Simulation summary

crystal; case; functional; remark; classical electron capture barrier at charge +2 from the configuration coordinate diagram [eV]; Marcus electron-capture barrier, q = +2 [eV]
baddeleyite-type hafnium(IV) oxide; Hᵢ–Nb_Hf, net magnetization 0 μB (q = +2), 1 μB (q = +1), metastable geometry for q = +1; HISS; "the pair isn't bound at some charges; such barriers missed their lab check, and real ones can be far lower"; 0.67; 0.67